Simulation summary

ordered Sn$_{0.25}$Si$_{0.75}$O$_2$ (Pmm2, No. 25), uniaxially strained by +1% along [001] / rigid-ion Morse (force field) / energy relative to the unstrained cell: 1.119 meV/atom / uniaxial stress, positive in tension: 3.793 GPa
Pb$_3$S$_2$Se (P$\bar{3}$m1, No. 164), under biaxial strain of -2% in the (0001) plane / WC / volume: 26.5 Å³ per atom
ordered Cd$_{0.5}$Zn$_{0.5}$S$_{0.75}$Se$_{0.25}$ (P3m1, No. 156), under biaxial strain of +1.5% in the (0001) plane / PET-OMAD-S (machine-learned potential) / volume: 23.1 Å³ per atom
ordered Zr$_{0.5}$Ti$_{0.5}$O$_2$ (P2/c, No. 13) / r2SCAN meta-GGA / mean electron mass: 0.76 electron masses